When Ni8CuAu3 (P-6m2) is calculated with GGA-PBEsol, the DOS within ~0.4 eV of E$_{F}$ is 1.722 states/eV per atom, the electron spin polarization in an energy window around E$_{F}$ is -42.64 % and the largest atomic spin magnetic moment is 0.443 μ_B.